DFT results

With HSE06 ΔSCF on r2SCAN+rVV10 geometries, we obtain for a surface O atom (bonded to 2 Hf; level with the adsorbate-free surface's top heavy atom) beside intact adsorbed SiMe2(NMe2)2 on bare monoclinic HfO2(001) (coverage 0.95 per nm²) (remark: its lab check passed, but had no case like this; the surface is metastable, as it has a lower form; a bond of the surface opens) an O 1s binding energy (referenced to the vacuum level of the adsorbate-free surface, calibrated to one measured line) of 534.92 eV and an E_B(O 1s) − E_B(substrate O 1s) of -1.13 eV.
Calculations on the reaction MoH2Cp2* → MoHCp2* + H* on Si-terminated tetragonal MoSi2(112) precovered with 7.3 H per nm² (1.65 nm² of surface per periodic cell) with rev-vdW-DF2 (remark: the surface itself rearranges) yield a breaking Mo-H bond distance at the TS of 2.40 angstrom, a magnitude of the imaginary vibrational wavenumber at the saddle point, slab kept rigid of 643 cm^-1, a net Bader charge on the adsorbate in the activated complex of -0.03 e and a ZPE correction to the forward barrier of -0.08 eV.